{"formula": "Cl5F3Pd2", "sg": "Cm", "xc": "GGA-PBEsol", "volume [A^3/atom]": 18.7}
{"formula": "AlBGaLaMn2", "sg": "P4mm", "xc": "PBEsol+DMFT", "maximum long-time d-shell magnetic moment in the paramagnetic phase [μB]": 1.200, "max. instantaneous d moment [μB]": 2.224, "quasiparticle mass enhancement 1/Z": 2.649}
{"formula": "CoSi3Ta8", "sg": "P422", "xc": "HSE", "near-Fermi-level density of states (DOS, window half-width ≈ 0.4 eV) [states/eV per atom]": 0.453}
{"formula": "AlHfZr", "sg": "Pm", "xc": "HISS", "volume [A^3/atom]": 20.8}
{"formula": "AlInTe2", "sg": "Cm", "xc": "HSE", "near-Fermi-level density of states (DOS, window half-width ≈ 0.4 eV) [states/eV per atom]": 0.184}
{"formula": "Pt5Ti", "sg": "Cmmm", "xc": "GGA-PBEsol", "near-Fermi-level density of states (DOS, window half-width ≈ 0.2 eV) [states/eV per atom]": 0.811, "polycrystalline shear modulus in the Voigt-Reuss-Hill approximation [GPa]": 105.2, "modulus of elasticity (Hill average) [GPa]": 279.2, "Poisson's ratio (Voigt–Reuss–Hill average)": 0.328, "speed of sound (longitudinal, polycrystalline) [km s⁻¹]": 4.643, "transverse acoustic velocity vT in polycrystalline form [km s⁻¹]": 2.351}
{"formula": "ordered In0.5Ga0.5Ni", "sg": "P4/mmm", "xc": "PBEsol+DMFT", "maximum long-time d-shell magnetic moment in the paramagnetic phase [μB]": 0.040, "max. instantaneous d moment [μB]": 0.949, "quasiparticle mass enhancement 1/Z": 1.231}
{"formula": "CuFeSe2", "sg": "P-4m2", "xc": "HSE", "remark": "not the ground state", "magnetization M [μB per atom]": 1.24}
{"formula": "AuInPd4", "sg": "C2/m", "case": "6 GPa", "xc": "PET-MAD-S 1.6 (machine-learned potential)", "remark": "without LO-TO splitting", "highest-frequency Γ mode without LO–TO splitting [cm^-1]": 209}
{"formula": "LiInO2", "sg": "R-3m", "xc": "r²SCAN", "a [Å]": 3.179, "unit-cell edge length c [Å]": 14.93, "volumetric mass density [g/cm3]": 5.863, "nearest-neighbor distance averaged over all atoms [Å]": 2.205}
{"formula": "BaIn3Li", "sg": "I-4m2", "case": "using the BaZnIn3 cell parameters", "xc": "r²SCAN", "wavenumber of the lowest-lying optical phonon at the Brillouin zone centre (negative if imaginary) [cm^-1]": 49.52}
{"formula": "Sc3SeTe2", "sg": "P-3m1", "xc": "optB88-vdW", "wavenumber of the lowest-lying optical phonon at the Brillouin zone centre (negative if imaginary) [cm^-1]": 97.90}